Simulation summary

[DFT-r2SCAN] Mg6AuBi2 (P-62m), neutral Au-on-Bi antisite, 27-atom cell, from the pure elements: defect formation energy = -0.08 eV
[HISS] ZrSnS4 (C2/m, monoclinic), 2D slab, number of layers: 1: calculated band gap = 2.54 eV
[r2SCAN+SOC] La2YRhPd2Sn3 (Amm2, orthorhombic), (010) face, 6.5 Å thick film: density of states within about 0.2 eV of the Fermi level = 0.674 states/eV per atom
[HISS] SnGe4Se4Te (R3m, rhombohedral), (11-20) face, 6.0 Å thick film: electron affinity = 4.15 eV
[HISS] Hf2S (P63/mmc, hexagonal), In_Hf defect, site fraction 1/16: density of states within about 0.4 eV of the Fermi level = 0.252 states/eV per atom
[DFT-HSE06] Na2ZnSiSe4 (I-4): calculated band gap = 3.24 eV
[DFT-r2SCAN] La2ScFeO6 (P-1, triclinic), neutral Li_i defect, simulation box of 30 atoms (remark: not the ground state): net spin moment of the cell = 14 μB, largest spin moment on one atom = 4.050 μB
[MVS] Mg4Ag5Sn (P4/mmm, tetragonal), (110) face, 7.2 Å thick film: work function = 4.07 eV
[HSE03] ZnInGa, (001) film, about 12 Å thick (on the ordered crystal's own axes), with Cd for the outermost Ga (remark: doubtful): density of states within about 0.2 eV of the Fermi level = 0.388 states/eV per atom
[rVV10] NiCO5 (P1), sheet, 2 layers (remark: doubtful: the run may have ended in a false, metastable or unconverged electronic or spin state): largest spin moment on one atom = 1.101 μB
[optB88-vdW] Ti2NbTe6 (C2/m): calculated band gap = 0.00 eV
[DFT-PBEsol] PdAu2Sn6 (C2/m), (100) surface, 10.1 Å film: surface energy = 0.74 J/m²
[PET-OMat-S (machine-learned potential)] CoPd (P-6m2, hexagonal): volume = 13.4 Å³ per atom
[optPBE-vdW] ScPtAl (Pnma, orthorhombic), (001) face, 7.5 Å thick film: work function = 3.84 eV
[r2SCAN+SOC] PtAgF6 (R-3, rhombohedral), S_F defect, site fraction 1/24: density of states within about 0.4 eV of the Fermi level = 0.609 states/eV per atom
[r2SCAN+SOC] Sr3Al2Sn2 (Immm, orthorhombic): calculated band gap = 0.00 eV
[N12] Ti3CN2 (Cmcm, orthorhombic), (010) face, 12.7 Å thick film: work function = 3.15 eV
[r2SCAN+rVV10] MgCuP (P63mc, hexagonal): volume = 14.7 Å³ per atom
[PBEsol+DMFT] TiAu2 (I4/mmm, tetragonal): largest lasting moment of a d shell in the paramagnet = 0.388 μB, largest instantaneous moment of a d shell = 1.680 μB
[DFT-r2SCAN] SiP, 2D slab: calculated widest gap near the Fermi level = 1.666 eV, calculated gap between filled and empty levels = 1.666 eV
[PBEsol+D3(BJ)] CdGePAs (Cc, monoclinic), (010) face, 12.4 Å thick film (remark: doubtful: it includes the strain energy of another functional's geometry): surface energy = 0.93 J/m²
[DFT-HSE06] Sc4SbTeS3 (Cm): density of states within about 0.4 eV of the Fermi level = 0.250 states/eV per atom, energy of mixing from Sc4SbTe4 and Sc4SbS4 in the C2/m structure = 12.15 meV/atom
[DFT-PBEsol] LiBaP (P-6m2, hexagonal), (11-20) face, 17.5 Å thick film: ionization potential = 2.73 eV
[DFT-r2SCAN] In4Ga2N5As (P1, triclinic), Pb_Ga defect (4-fold site), site fraction 1/4: substitution energy = 1.52 eV
[DFT (LDA)] PdSnSe4 (C2/m, monoclinic), Te_Se defect (next to 2 Pd and 1 Sn), site fraction 1/24 (remark: doubtful: it includes the strain energy of another functional's geometry): substitution energy = 0.15 eV
[vdW-DF3-opt1] Ag5Al, thin (10-10)-oriented layer, thickness ≈ 9 Å, indexed as {11-20} in the underlying hexagonal cell, Au substituted for the outermost Ag: density of states within about 0.2 eV of the Fermi level = 0.341 states/eV per atom
[DFT-PBEsol] YSc2Sb3 (I4/mmm, tetragonal), (100) face, 4.2 Å thick film: calculated smallest direct gap = 0.905 eV
[DFT-PBEsol] BaSr2Mn2Si4O14 (C2, monoclinic), neutral V_Si defect (site 2 of 2), simulation box of 46 atoms: net spin moment of the cell = 12 μB, largest spin moment on one atom = 3.226 μB
[r2SCAN+D3(BJ)-ATM] ZrAg2In (P4mm, tetragonal), (110) face, 9.0 Å thick film: density of states within about 0.2 eV of the Fermi level = 0.767 states/eV per atom
[HSE06+D3(BJ)] V2Pt3S3Se7 (Cm), sheet, 1 layer (remark: doubtful: it includes the strain energy of another functional's geometry): energy of formation = -0.47 eV per atom
[r2SCAN+SOC] Ca2MgCu4Si3 (P-4m2, tetragonal), Bi_Si defect (4-fold site), site fraction 1/12: substitution energy = 0.22 eV
[MS-B86bl] orthorhombic SiS2 (Ibam, orthorhombic), Ir_Si defect, site fraction 1/16 (remark: doubtful: it includes the strain energy of another functional's geometry): substitution energy = 3.68 eV